Relaxed structures from a DFT study of these cases:
- (cyclopentadienyl)tris(dimethylamido)hafnium adsorbed on a full inhibitor layer of (dimethylamino)dimethyl(octyl)silane (bound by SiMe2(nOct)(NMe2) → SiC12H28N* + ½ H2; 1.9 per nm²) on bare Ru(0001)
- the reaction HfCp(NMe2)3 → C11H22HfN3* + H* (by C-H scission; HfCp(NMe2)3 = (cyclopentadienyl)tris(dimethylamido)hafnium) at a full inhibitor layer of (dimethylamino)dimethyl(octyl)silane (bound by SiMe2(nOct)(NMe2) → SiC12H28N* + ½ H2; 1.9 per nm²) on bare Ru(0001)
- the reaction HfCp(NMe2)3 → Hf(C5H5)(NMe2)2* + NMe2* (HfCp(NMe2)3 = (cyclopentadienyl)tris(dimethylamido)hafnium) at a full inhibitor layer of (dimethylamino)dimethyl(octyl)silane (bound by SiMe2(nOct)(NMe2) → SiC12H28N* + ½ H2; 1.9 per nm²) on bare Ru(0001)
- the reaction [C12H28NSi]* + HfCp(NMe2)3 → NMe2* + [C12H28NSi]Hf(C5H5)(NMe2)2* (HfCp(NMe2)3 = (cyclopentadienyl)tris(dimethylamido)hafnium) at a full inhibitor layer of (dimethylamino)dimethyl(octyl)silane (bound by SiMe2(nOct)(NMe2) → SiC12H28N* + ½ H2; 1.9 per nm²) on bare Ru(0001)
- (cyclopentadienyl)tris(dimethylamido)hafnium adsorbed on a full inhibitor layer of (dimethylamino)dimethyl(octyl)silane (bound by SiMe2(nOct)(NMe2) → SiC12H28N* + ½ H2; 1.9 per nm²), less one molecule per cell, on bare Ru(0001)
- the reaction HfCp(NMe2)3 → C11H22HfN3* + H* (by C-H scission; HfCp(NMe2)3 = (cyclopentadienyl)tris(dimethylamido)hafnium) at a full inhibitor layer of (dimethylamino)dimethyl(octyl)silane (bound by SiMe2(nOct)(NMe2) → SiC12H28N* + ½ H2; 1.9 per nm²), less one molecule per cell, on bare Ru(0001)
- the reaction HfCp(NMe2)3 → Hf(C5H5)(NMe2)2* + NMe2* (HfCp(NMe2)3 = (cyclopentadienyl)tris(dimethylamido)hafnium) at a full inhibitor layer of (dimethylamino)dimethyl(octyl)silane (bound by SiMe2(nOct)(NMe2) → SiC12H28N* + ½ H2; 1.9 per nm²), less one molecule per cell, on bare Ru(0001)
- the reaction [C11H26NSi]* + HfCp(NMe2)3 → NMe2* + [C11H26NSi]Hf(C5H5)(NMe2)2* (HfCp(NMe2)3 = (cyclopentadienyl)tris(dimethylamido)hafnium) at a full inhibitor layer of (dimethylamino)dimethyl(octyl)silane (bound by SiMe2(nOct)(NMe2) → SiC12H28N* + ½ H2; 1.9 per nm²), less one molecule per cell, on bare Ru(0001)

They can include metastable forms and reference structures, such as a clean host or a free molecule. Learned potentials proposed many of the starting structures, and made any amorphous part.

A slab (C35H79HfN5Ru100Si2), relaxed in r2SCAN+rVV10 with the first 50 atoms held:
222
Lattice="13.485 0 0 -6.7425 11.6784 0 0 0 30" pbc="T T F"
Ru 0 1.557 6
Ru 2.697 1.557 6
Ru 5.394 1.557 6
Ru 8.091 1.557 6
Ru 10.788 1.557 6
Ru -1.349 3.893 6
Ru 1.348 3.893 6
Ru 4.045 3.893 6
Ru 6.742 3.893 6
Ru 9.439 3.893 6
Ru -2.697 6.229 6
Ru 0 6.229 6
Ru 2.697 6.229 6
Ru 5.394 6.229 6
Ru 8.091 6.229 6
Ru -4.046 8.564 6
Ru -1.349 8.564 6
Ru 1.348 8.564 6
Ru 4.045 8.564 6
Ru 6.742 8.564 6
Ru -5.394 10.9 6
Ru -2.697 10.9 6
Ru 0 10.9 6
Ru 2.697 10.9 6
Ru 5.394 10.9 6
Ru 1.348 0.779 8.126
Ru 4.045 0.779 8.126
Ru 6.742 0.779 8.126
Ru 9.439 0.779 8.126
Ru 12.136 0.779 8.126
Ru 0 3.114 8.126
Ru 2.697 3.114 8.126
Ru 5.394 3.114 8.126
Ru 8.091 3.114 8.126
Ru 10.788 3.114 8.126
Ru -1.349 5.45 8.126
Ru 1.348 5.45 8.126
Ru 4.045 5.45 8.126
Ru 6.742 5.45 8.126
Ru 9.439 5.45 8.126
Ru -2.697 7.786 8.126
Ru 0 7.786 8.126
Ru 2.697 7.786 8.126
Ru 5.394 7.786 8.126
Ru 8.091 7.786 8.126
Ru -4.046 10.121 8.126
Ru -1.349 10.121 8.126
Ru 1.348 10.121 8.126
Ru 4.045 10.121 8.126
Ru 6.742 10.121 8.126
Ru -0.011 1.554 10.249
Ru 5.387 1.563 10.198
Ru 8.095 1.555 10.249
Ru 10.791 1.552 10.24
Ru 1.343 3.894 10.233
Ru 6.739 3.885 10.245
Ru 9.437 3.896 10.247
Ru 2.697 6.229 10.231
Ru 5.391 6.235 10.25
Ru 1.365 8.563 10.238
Ru 4.06 8.566 10.21
Ru 6.747 8.561 10.241
Ru 2.718 1.552 10.268
Ru -1.343 3.899 10.258
Ru 4.019 3.885 10.25
Ru -2.703 6.231 10.271
Ru 0.003 6.208 10.255
Ru 8.092 6.23 10.252
Ru -4.046 8.565 10.27
Ru -1.358 8.567 10.253
Ru -5.397 10.902 10.261
Ru -2.694 10.919 10.293
Ru -0.017 10.899 10.26
Ru 2.698 10.893 10.25
Ru 5.391 10.898 10.258
Ru 12.104 0.739 12.28
Ru 1.339 0.765 12.286
Ru 6.781 0.791 12.307
Ru 9.449 0.768 12.286
Ru 2.696 3.144 12.299
Ru 8.129 3.136 12.292
Ru 10.744 3.106 12.275
Ru -1.4 5.443 12.346
Ru 4.087 5.416 12.305
Ru 6.727 5.443 12.302
Ru 9.401 5.449 12.305
Ru -2.73 7.759 12.293
Ru 0.038 7.78 12.287
Ru 2.662 7.761 12.328
Ru 5.39 7.777 12.292
Ru 8.071 7.754 12.299
Ru 4.025 10.103 12.318
Ru 6.711 10.101 12.288
Ru 1.365 10.155 12.283
Ru -0.013 3.048 12.351
Ru 5.388 3.214 12.351
Ru -4.091 10.109 12.358
Ru -1.343 10.057 12.381
Ru 4.043 0.776 12.53
Ru 1.34 5.438 12.507
C 5.449 1.733 13.719
C 1.495 7.036 13.832
H 6.487 1.171 14.019
H 0.465 7.521 14.1
H -4.875 9.675 14.306
H -1.91 5.811 14.386
H 0.763 0.903 14.489
N -0.063 2.833 14.523
Si 0.431 4.609 14.56
H -2.748 8.275 14.634
N -1.418 9.947 14.59
H 3.728 10.243 14.574
Si -2.735 11.253 14.589
H 5.269 2.15 14.714
H 1.953 2.221 14.733
H 11.307 2.995 14.688
H 11.95 1.351 14.844
H 1.976 7.049 14.814
H 0.619 9.499 14.887
C 0.943 1.885 14.973
H 9.062 2.301 15.042
H -1.058 7.95 15.046
C -4.314 10.292 15.049
H 0.247 11.22 14.953
C -1.345 2.407 15.089
C -1.186 5.417 15.139
H 6.078 10.66 15.094
C -1.861 8.669 15.151
C -0.12 10.236 15.226
H -5.034 11.036 15.391
H 9.001 0.602 15.501
H 2.644 4.907 15.593
C 3.647 9.921 15.649
H 3.923 8.856 15.658
H -1.773 4.734 15.752
H -0.932 6.276 15.758
C 8.782 1.614 15.86
H -4.111 9.607 15.876
H 2.594 10.018 15.924
H 7.688 1.699 15.983
C 1.658 4.717 16.032
H 0.869 1.723 16.058
H 3.704 2.387 16.075
H 5.525 0.581 16.249
H -1.341 2.506 16.185
H -2.1 8.768 16.221
C 5.88 10.425 16.158
C 4.452 0.362 16.274
H 6.115 9.356 16.277
H -0.195 10.168 16.319
H 1.736 3.735 16.508
N 4.504 10.711 16.498
H 9.642 3.988 16.689
H 1.013 6.695 16.703
C 3.75 1.593 16.83
H 6.575 11.001 16.768
H -2.392 11.216 16.998
H 2.711 1.358 17.087
N 9.482 1.917 17.095
C 1.36 5.745 17.131
C 9.258 3.298 17.458
H 8.182 3.512 17.554
H -0.586 4.963 17.655
H 2.288 5.991 17.663
H 5.511 2.313 17.8
Hf 10.413 0.295 17.915
H 3.959 4.21 17.866
H 0.086 1.071 18.104
C 4.462 2.135 18.065
C 0.34 5.267 18.158
H 1.324 8.919 18.165
H 9.729 3.543 18.41
H 3.063 9.092 18.432
H -0.118 10.904 18.379
N 1.997 10.907 18.394
H 7.385 0.823 18.49
C 3.85 3.416 18.615
H 2.772 3.27 18.75
H 0.725 4.368 18.655
H -0.342 7.232 18.698
C 2.085 9.497 18.711
C 12.738 0.974 18.785
H 4.475 1.362 18.846
H -1.583 3.032 18.819
C 0.728 11.462 18.811
H 6.204 4.782 19.052
C 11.863 2.011 19.168
C 0.025 6.328 19.201
H 6.055 10.496 19.351
C 5.594 11.468 19.451
H 6.473 3.152 19.638
H 0.956 6.623 19.703
H -1.96 5.707 19.766
H 1.928 9.299 19.784
C 4.461 3.873 19.936
C 5.968 4.096 19.876
H 0.601 11.428 19.906
C 10.917 1.476 20.073
C -0.991 5.896 20.25
C 11.213 0.102 20.255
H 3.974 4.801 20.257
H 8.366 5.466 20.329
H 10.1 2.014 20.532
H 4.242 3.129 20.713
H -0.675 4.943 20.687
H 8.534 3.817 20.922
H -1.326 7.921 20.878
H 3.927 11.091 20.884
C 8.061 4.781 21.125
C 6.547 4.639 21.174
C -1.162 6.943 21.346
H 6.09 5.609 21.4
H -3.25 6.686 21.771
H -0.22 7.027 21.902
H 6.267 3.972 21.997
H 8.465 5.157 22.066
C -2.303 6.66 22.319
H -2.244 4.482 22.357
C -2.172 5.326 23.046
H -2.351 7.47 23.053
H -1.209 5.254 23.558
H -2.956 5.204 23.795
